Compound & Symmetry & System & Theory & Remark & Result \\
\hline
trigonal Pt2 Se3 Zn1 & #164 & - & r²SCAN & doubtful: it includes the strain energy of another functional's geometry & formation energy from the elements -0.43 eV atom⁻¹ \\
hexagonal C5 Nb4 Ta1 & #187 & - & GGA-PBEsol & - & atomic volume 11.3 Å³ per atom \\
monoclinic Nb2 O8 Ti1 W1 & #8 & -0.75% uniaxial strain along [001] & GGA-PBEsol & - & N(E) within ~0.4 eV of E$_{F}$ 0.308 states/eV per atom; energy relative to the unstrained structure 0.758 meV atom⁻¹; axial stress under uniaxial loading (tensile positive) -1.839 GPa \\
WMo3Te8 & Pmm2 & - & rev-vdW-DF2 & doubtful: two programs disagree under rev-vdW-DF2 & hole effective mass (harmonic mean over directions) 1.363 mₑ \\
monoclinic Co1 Ge1 Ni2 Si2 & #6 & +1.5% biaxial strain in the (001) plane & GGA-PBEsol & - & atomic volume 11.8 Å³ per atom \\
tetragonal Ba2 Bi1 Nb1 O6 & #123 & - & GGA-PBE & - & bulk elastic modulus 110 GPa \\
orthorhombic C1 O4 Si1 & #20 & -3.6% uniaxial strain along [001] & GGA-PBEsol & - & atomic volume 9.9 Å³ per atom \\
NaInO2 & R-3m & +1.6% biaxial strain in the (0001) plane & GGA-PBE & - & CBM effective mass 0.26 mₑ \\